Simulation summary

| Crystal | Symmetry | System | Method | Result |
|---|---|---|---|---|
| monoclinic GeTi$_3$O$_8$ | C2/m, no. 12 | neutral missing oxygen atom (site 1 of 3), 48-atom supercell | LDA | computed maximum bandgap in the neighbourhood of the Fermi energy 1.069 eV; computed electronic gap between occupied and empty levels 1.069 eV |
| ZnGeN2 | P3m1 | (11-20) surface, 9.6 Å film | PBE | surface energy σ 1.03 J m-2 |
| rhombohedral ordered AlP$_{0.5}$As$_{0.5}$(11$\bar{2}$0) | R3m, no. 160 | slab thickness = 11.8 Å | LDA | EA 4.49 eV |
| monoclinic Pb$_3$GeSi$_8$ | Cm, no. 8 | - | PBE | atomic volume 25.8 A^3/atom |